r2SCAN+SOC predicts that Pt5AgSi (space group P4/mmm) (remark: not checked against measurements) has a squared Drude plasma energy (along a) of 26.3 eV² and a squared Drude plasma energy (along c) of 15.2 eV².
transition-state theory on optB88-vdW//r2SCAN+rVV10 gives the reaction Mo(cht)(CO)3 → Mo(cht)(CO)2* + CO (Mo(cht)(CO)3 = tricarbonyl(cycloheptatriene)molybdenum) at a full inhibitor layer of acetylacetone (enol) (bound by Hacac + OH* → C5H7O2* + H2O; 3.6 per nm²) on a-Al2O3 slab with 7.2 surface OH per nm² (10 Pa gas pressure, 1.11 nm² cell) (remark: not checked against measurements; a surface atom is drawn up, over an unknown barrier; an unconfirmed saddle; one patch of a glass that a learned potential made; the slab has a lower form; with estimated vibrations) a log10 of the rate constant of the reaction from the adsorbed state in s⁻¹ (250 °C) of -12.7.
PBE0-D3(BJ)/SMD//B3LYP-D4 with no outer waters gives the formation of [TeOF(OH)4]⁻ and H2O from [TeO(OH)5]⁻ and HF in aqueous media (remark: not checked against measurements, and ωB97M-V/SMD's mean absolute error on binding constants is 8.1 log units) a log10 of the equilibrium constant at 25 °C of 7.0.
DFT (r2SCAN) gives an O atom (bonded to 1 In and 2 Zn; 2.58 Å from the defect) at an O vacancy (charge +2; the missing O was bonded to 1 In, 1 Ga and 2 Zn; nearest metals Zn at 2.0 Å, Zn at 2.3 Å, In at 2.6 Å, Ga at 2.9 Å and Ga at 3.2 Å) in amorphous In-Ga-Zn oxide (In:Ga:Zn = 5:1:3) (remark: not checked against measurements; a learned potential made the glass; includes a lasting rearrangement of the glass; without the cell's charged background, about 0.2 eV higher per unit of positive charge; with the core hole its sign may differ) an initial-state O 1s binding-energy shift (relative to its element's mean in the defect-free film) of -0.10 eV and an initial-state O 1s binding-energy shift (relative to the same atom without the defect) of 0.24 eV.
r2SCAN+rVV10//rev-vdW-DF2 gives the step Ir(CH3NC(CH3)NCH2)* → Ir* + CH3NC(CH3)NCH2* on the Al/Ir-terminated IrAl(110) surface (remark: this method puts whole depositions too far uphill) a reaction energy (each species adsorbed separately) of 0.12 eV.
PBEsol (partly with r2SCAN force constants) + T-matrix and Boltzmann transport predicts that interstitial Li in wurtzite ZnO (space group P63mc) (charge +1, no free-carrier scattering, 1e20 defects/cm³, averaged over directions) (remark: the same calculation in r2SCAN missed its lab check on dopants that give free carriers; the defect's scattering is probably a little low) has a lattice thermal conductivity at 300 K (with only the defect's force-constant change, as if it had no mass) of 36.5 W/(m K).
r2SCAN+rVV10 gives wurtzite GaN with Y on 16.7% of the cation sites ((0001) film at +2% biaxial strain, one quasi-random Ga40Y8N48 cell, single domain) a clamped-ion piezoelectric constant e33 of -0.76 C/m², an internal-strain part of the piezoelectric constant e33 of 2.49 C/m² and a clamped-ion elastic constant C33 of 367 GPa.
r2SCAN+rVV10 predicts that one N2 molecule in amorphous SiO2 (at one cell's bottleneck, in a ring of 7 Si and 7 O atoms, centred 2.08 Å from the nearest atom of the undisturbed glass, closest contact N to O 2.65 Å) (remark: not checked against measurements; a learned potential made the glass) has a barrier to permeation (highest point of the easiest path through the glass, relative to the free gas) of 0.79 eV, a barrier to diffusion (highest point of the easiest path through the glass, relative to the lowest site) of 1.07 eV and a zero-point correction to the barrier to permeation of 0.05 eV.